Calculated properties

Pd7BiAs2 in Fmmm, orthorhombic by GGA-PBEsol -> atomic volume 17 Å3/atom
LaPtGe3 in I4mm, tetragonal by SevenNet-l3i5 (machine-learned potential) -> atomic volume 21 Å3/atom
In4Al2B2Sb5As3 in Imm2 by MACE-MPA-0 (machine-learned potential) -> atomic volume 27 Å3/atom
Zr3Ti3CoS2 in P-62m by MACE-MPA-0 (machine-learned potential) -> atomic volume 16 Å3/atom
Sc10FeRu in P-1, triclinic by r2SCAN meta-GGA -> atomic volume 22 Å3/atom
Tl2ZrBr6 in C2/m, monoclinic by optB88-vdW -> atomic volume 33 Å3/atom
MgGa2SeSTe2 in P1 by r2SCAN meta-GGA -> atomic volume 28 Å3/atom
InAsS2Se2 in C2, monoclinic by GGA-PBEsol -> atomic volume 27 Å3/atom